Calculated properties

formula & system & theory & remark & result \\
\hline
the reaction CH4* → CH3* + H* on Si-terminated NbSi2(10-12) precovered with 3.9 Cl per nm² & 1.53 nm² cell & r²SCAN+rVV10//rev-vdW-DF2 & not checked against measurements & reaction energy for separately adsorbed reactants and products -0.17 eV \\
HfSiO$_4$ glass & reaction Si-O + H2S → Si-SH + H-O of one molecule with one Si-O bond, one typical bond, r(Si–O) = 1.66 Å, CN(attacked Si) = 4 O, CN(leaving O) = 1 Si + 2 Hf, θ at O = 100°, 101° relative to the bond & PBE0-D3(BJ) on r²SCAN+rVV10 geometries & the same calculation in r2SCAN+rVV10 missed its lab check on reaction energies; a learned potential made the glass; other bonds change too; the search is unsure in glasses with a metal & product-state energy with the free molecule plus empty glass as the zero of energy (negative = more stable) 1.28 eV \\
Ge(111) with one F bonded to every outermost Ge atom & etch step (*Ge)2GeF2 + Cl(g) → (*Ge)GeClF2 + *Ge• (Cl• breaking the Ge-Ge back bond; once the site has reacted with 1 F2), cell area 1.25 nm² & HSE06-D3(BJ)//r²SCAN+rVV10 & not checked against measurements; an adsorbed atom starts beneath the surface; the path was followed in a higher electronic state; without the halogen atom's spin-orbit coupling & energy of the product relative to the separated reactants -1.90 eV \\
the reaction HCHO* → CH2* + O* on Ir(111) precovered with 1.9 hfac per nm² & 1.61 nm² cell, hfac: hexafluoroacetylacetonate & RPBE//rev-vdW-DF2 & not checked against measurements & reaction energy for separately adsorbed reactants and products -0.05 eV \\
surface step AlH(N(CH$_3$)$_3$)* → AlH* + N(CH$_3$)$_3$* on the Al/Ru-terminated RuAl(110) surface & - & optB88-vdW//rev-vdW-DF2 & this method puts whole depositions too far uphill & reaction energy for separately adsorbed reactants and products 0.40 eV \\
GeS$_2$ glass & reaction Ge-S + H2 → Ge-H + H-S of one molecule with one Ge-S bond, minimum over the sampled bonds of this type & PBE0-D3(BJ) on r²SCAN+rVV10 geometries & the same calculation in r2SCAN+rVV10 missed its lab check on reaction energies; a learned potential made the glass; the attacked bond doesn't fully break & product-state energy with the free molecule plus empty glass as the zero of energy (negative = more stable) -0.72 eV \\
the reaction NH* → H* + N* on Al-terminated D023-ZrAl3(110) & - & r²SCAN+rVV10//rev-vdW-DF2 & not checked against measurements & reaction energy for separately adsorbed reactants and products 0.25 eV \\
reaction MoCp2* → Mo(cyclo[CCHCHCHCH])(Cp)* + H* on Si-terminated hexagonal MoSi2(10-11) & - & rev-vdW-DF2 & this method puts whole depositions too far uphill; the surface itself rearranges & reaction energy for separately adsorbed reactants and products -0.19 eV \\